DFT results

compound  system  method  remark  log10 of an upper bound on the high-pressure rate constant in s⁻¹ (200 °C)  log10 of an upper bound on the high-pressure rate constant in s⁻¹ (300 °C)  log10 of an upper bound on the high-pressure rate constant in s⁻¹ (400 °C)
gas-phase reaction SiCl(OH)3 → Si(OH)3 + Cl  -  a collision-limit estimate on ωB97M-V//PBE0-D3(BJ)  not checked against measurements  -38.3  -28.6  -21.8
gas-phase reaction BMe2Et → BMe2 + Et  -  a collision-limit estimate on PBE0-D3(BJ)  not checked against measurements  -24.3  -16.6  -11.1
gas-phase reaction SnH2Br2 → SnH2Br + Br  -  a collision-limit estimate on r²SCAN-D4//PBE0-D3(BJ)  not checked against measurements  -18.3  -12.1  -7.8
gas-phase reaction Ta(NtBu)(NEt2)3 → Ta(NtBu)(NEt2)2 + NEt2  -  a collision-limit estimate on r²SCAN-D4//PBE0-D3(BJ)  not checked against measurements  -17.8  -11.0  -6.2
gas-phase reaction Si(NMe2)3(Me-amd) → Si(NMe2)3 + Me-amd  Me-amd: N,N'-dimethylacetamidinato  a collision-limit estimate on ωB97M-V//PBE0-D3(BJ)  not checked against measurements  -24.8  -16.7  -11.1
gas-phase reaction SiH2(AsH3) → SiH2 + AsH3  -  a collision-limit estimate on ωB97M-V//PBE0-D3(BJ)  not checked against measurements; a species has a lower, rearranged form  8.6  10.0  10.9
gas-phase reaction AsMe2(SH) → AsMe2 + SH  -  a collision-limit estimate on ωB97M(2)//PBE0-D3(BJ)  not checked against measurements  -12.7  -7.4  -3.7
gas-phase reaction WOF4(py) → WOF4 + pyridine  py: pyridine  a collision-limit estimate on PBE0-D3(BJ)  not checked against measurements  6.6  8.7  10.1
gas-phase reaction MnH(CO)5 → MnH(CO)4 + CO  -  a collision-limit estimate on ωB97M-V//PBE0-D3(BJ)  not checked against measurements  0.3  3.5  5.8
gas-phase reaction [In(OtBu)3]2 → 2 In(OtBu)3  -  a collision-limit estimate on ωB97M-V//PBE0-D3(BJ)  not checked against measurements  -6.4  -1.6  1.7
gas-phase reaction InBr3(py) → InBr3 + pyridine  py: pyridine  a collision-limit estimate on CCSD(T)//PBE0-D3(BJ)  not checked against measurements  3.5  6.0  7.8
the gas-phase reaction Al(NMe2)(OH)2 → Al(NMe2)(OH) + OH  -  a collision-limit estimate on ωB97M(2)//PBE0-D3(BJ)  not checked against measurements  -40.9  -30.6  -23.4
the gas-phase reaction InCl2(NCO) → InCl2 + NCO  -  a collision-limit estimate on r²SCAN-D4//PBE0-D3(BJ)  not checked against measurements  -17.4  -11.2  -6.8
gas-phase reaction AlMe3(py) → AlMe3 + pyridine  py: pyridine  a collision-limit estimate on ωB97M-V//PBE0-D3(BJ)  not checked against measurements  6.6  8.6  10.0
gas-phase reaction Bi(vinyl)Cl2 → BiCl2 + vinyl  -  a collision-limit estimate on PBE0-D3(BJ)  not checked against measurements  -6.7  -2.3  0.8
gas-phase reaction InH2Et → InH2 + Et  -  a collision-limit estimate on ωB97M(2)//PBE0-D3(BJ)  not checked against measurements  -9.2  -4.4  -1.0
the gas-phase reaction Ru(iPr-fmd)2 → Ru(iPr-fmd) + iPr-fmd  iPr-fmd: N,N'-diisopropylformamidinato  a collision-limit estimate on r²SCAN-D4//PBE0-D3(BJ)  not checked against measurements; a ground state's spin is unsure  -24.7  -16.6  -10.8
gas-phase reaction Fe(CO)4(SMe2) → Fe(CO)3(SMe2) + CO  -  a collision-limit estimate on ωB97M(2)//PBE0-D3(BJ)  not checked against measurements; far from the other functionals; a ground state's spin is unsure  -7.0  -2.3  1.0
gas-phase reaction Pt(MeCp)Me3 → Pt(MeCp)Me2 + Me  -  a collision-limit estimate on ωB97M-V//PBE0-D3(BJ)  not checked against measurements  -4.8  -0.6  2.3
gas-phase reaction [Lu(OH)3]2 → 2 Lu(OH)3  -  a collision-limit estimate on ωB97M(2)//PBE0-D3(BJ)  not checked against measurements  -14.1  -8.4  -4.4
gas-phase reaction [W(OH)5]2 → 2 W(OH)5  -  a collision-limit estimate on r²SCAN-D4//PBE0-D3(BJ)  not checked against measurements; a ground state's spin is unsure  9.2  11.1  12.5
gas-phase reaction Hf(MeCp)2Me(OMe) → Hf(MeCp)2(OMe) + Me  -  a collision-limit estimate on r²SCAN-D4//PBE0-D3(BJ)  not checked against measurements  -9.0  -4.2  -0.9
the gas-phase reaction Mg(iPr)Cl → MgCl + iPr  -  a collision-limit estimate on PBE0-D3(BJ)  not checked against measurements  -3.2  0.6  3.2
gas-phase reaction NbCl4(OSiMe3) → NbCl4 + OSiMe3  -  a collision-limit estimate on ωB97M(2)//PBE0-D3(BJ)  not checked against measurements  -25.0  -17.2  -11.7
gas-phase reaction TeH(NiPr2) → TeH + NiPr2  -  a collision-limit estimate on ωB97M-V//PBE0-D3(BJ)  not checked against measurements; spin-orbit coupling is treated only roughly  1.1  4.1  6.2
gas-phase reaction LaCp3(thf) → LaCp3 + THF  thf: tetrahydrofuran  a collision-limit estimate on ωB97M-V//PBE0-D3(BJ)  not checked against measurements  9.6  11.2  12.3
gas-phase reaction WCp(CO)2(NO) → W(CO)2(NO) + Cp  -  a collision-limit estimate on PBE0-D3(BJ)  not checked against measurements  -39.1  -28.6  -21.2
the gas-phase reaction Rh(acac)(C2H4)2 → Rh(acac)(C2H4) + C2H4  acac: acetylacetonato  a collision-limit estimate on CCSD(T)//PBE0-D3(BJ)  not checked against measurements  -1.0  2.5  4.9
the gas-phase reaction ZnCpCl → ZnCp + Cl  -  a collision-limit estimate on ωB97M-V//PBE0-D3(BJ)  not checked against measurements  -30.3  -22.1  -16.3
gas-phase reaction VPh4 → VPh3 + Ph  -  a collision-limit estimate on ωB97M(2)//PBE0-D3(BJ)  not checked against measurements  -12.0  -6.4  -2.6
gas-phase reaction GeCl2(SMe2) → GeCl2 + Me2S  -  a collision-limit estimate on ωB97M(2)//PBE0-D3(BJ)  not checked against measurements  9.5  10.9  11.9
gas-phase reaction BH(NMe2)2 → BH(NMe2) + NMe2  -  a collision-limit estimate on PBE0-D3(BJ)  not checked against measurements  -30.0  -21.3  -15.1